At the r2SCAN meta-GGA level, RhSbO₄ (Cmmm) shows a mean Bader charge on rhodium atoms of 1.51 e, a mean Bader charge on antimony atoms of 3.05 e and a mean Bader charge on oxygen atoms of -1.14 e.
According to r2SCAN meta-GGA, copper cobalt zirconium sulfide (CuCoZrS₄) (Imma) has a mean Bader charge on copper atoms of 0.62 e, a mean Bader charge on cobalt atoms of 0.85 e, a mean Bader charge on zirconium atoms of 2.18 e and a mean Bader charge on sulfur atoms of -0.91 e.
At the r²SCAN+U level, potassium protactinium uranium oxide (K₄PaU₃O₁₂) (Im3̄m) shows a mean Bader charge on potassium atoms of 0.85 e, a mean Bader charge on protactinium atoms of 2.96 e, a mean Bader charge on uranium atoms of 2.84 e and a mean Bader charge on oxygen atoms of -1.24 e.
At the r²SCAN+U level, zinc vanadium fluoride (ZnVF₆) (P1̄) shows a mean Bader charge on zinc atoms of 1.58 e, a mean Bader charge on vanadium atoms of 2.47 e and a mean Bader charge on fluorine atoms of -0.67 e.
According to r²SCAN+rVV10, Sr₄SbNTe (Cmcm) has a mean Bader charge on strontium atoms of 1.40 e, a mean Bader charge on antimony atoms of -2.05 e, a mean Bader charge on nitrogen atoms of -2.01 e and a mean Bader charge on tellurium atoms of -1.55 e.
At the r²SCAN+rVV10 level, C8H7ClO2Ru (P21/c) shows a mean Bader charge on ruthenium atoms of 0.93 e, a mean Bader charge on hydrogen atoms of 0.10 e, a mean Bader charge on carbon atoms of 0.17 e, a mean Bader charge on oxygen atoms of -1.20 e and a mean Bader charge on chlorine atoms of -0.59 e.
According to r²SCAN+rVV10, yttrium indium bromide (YIn₃Br₆) (P2₁/c) has a mean Bader charge on yttrium atoms of 2.08 e, a mean Bader charge on indium atoms of 0.75 e and a mean Bader charge on bromine atoms of -0.72 e.
According to r²SCAN+U, barium nickel ruthenium oxide (Ba₂NiRuO₆) (R3̄m) has a mean Bader charge on barium atoms of 1.62 e, a mean Bader charge on nickel atoms of 1.35 e, a mean Bader charge on ruthenium atoms of 2.17 e and a mean Bader charge on oxygen atoms of -1.13 e.
At the r2SCAN meta-GGA level, FeRh₄AgGa₂ intermetallic (P4/mmm) shows a mean Bader charge on iron atoms of 0.78 e, a mean Bader charge on rhodium atoms of -0.49 e, a mean Bader charge on silver atoms of 0.01 e and a mean Bader charge on gallium atoms of 0.58 e.
According to r²SCAN+rVV10, Cs₃GaBi₂ intermetallic (Ibam) has a mean Bader charge on cesium atoms of 0.66 e, a mean Bader charge on gallium atoms of 0.16 e and a mean Bader charge on bismuth atoms of -1.08 e.
According to r2SCAN meta-GGA, ScRh₂Cu intermetallic (P4/mmm) has a mean Bader charge on scandium atoms of 1.58 e, a mean Bader charge on rhodium atoms of -0.73 e and a mean Bader charge on copper atoms of -0.11 e.
At the r2SCAN meta-GGA level, Ag₂FeGeS₄ (I4̄) shows a mean Bader charge on silver atoms of 0.45 e, a mean Bader charge on iron atoms of 1.08 e, a mean Bader charge on germanium atoms of 1.38 e and a mean Bader charge on sulfur atoms of -0.84 e.